DFT results

Compound, System, Functional, Ground-state spin multiplicity (2S + 1)
gaseous VHEt3⁻, anion of: triethylhydridovanadium, ωB97M-V//ωB97X-D3(BJ), 3